First-principles data

β-Si3N4(0001) with 6.0 NH2/nm² and 6.0 NH/nm², band of the N-H stretch of weakly hydrogen-bonded NH2 bonded to Hf and Si (the lower in wavenumber of 2 such; one mode per cell) at the reacting site after the step N-H* + HfI4 → N-HfI3* + HI, A_cell = 1.5 nm² / rev-vdW-DF2 (remark: not checked against measurements; the product may have lower forms) / absolute IR intensity A per cell (E-field perpendicular to the surface) 38 km/mol
hydroxylated α-quartz SiO2(0001) with 9.7 geminal Si–OH per nm², band of the Si-O stretch of OH bonded to Si (the lower in wavenumber of 2 such; one mode per cell) at the reacting site after the step O-H* + SiMe3(NMe2) → O-SiMe3* + HNMe2, A_cell = 1.4 nm² / r²SCAN+rVV10 (remark: not checked against measurements; the product may have lower forms; less sure, as it couples to atoms that were held) / absolute IR intensity A per cell (E-field perpendicular to the surface) 12 km/mol
bare iridium (111) substrate, band of the bend of CH bonded to two C and Co (the 2nd highest in wavenumber of 6 such; one mode per cell) at the reacting site after the step CoCp(CO)2 → Co(C5H5)(CO)* + CO*, A_cell = 1.0 nm² / r²SCAN+rVV10 (remark: not checked against measurements; the product may have lower forms) / absolute IR intensity A per cell (E-field perpendicular to the surface) 0.0 km/mol
amorphous InGaZnO4 with 6.9 OH per nm², band of the bend of OH bonded to Ga and In (the 2nd highest in wavenumber of 4 such; one mode per cell) at the reacting site before the step O-H* + WF6 → O-WF5* + HF, 1.2 nm² cell / DFT (PBEsol) (remark: not checked against measurements; one small patch, and a learned potential made the glass; rough, from few k-points) / IR intensity per cell summed over both in-plane directions 140 km/mol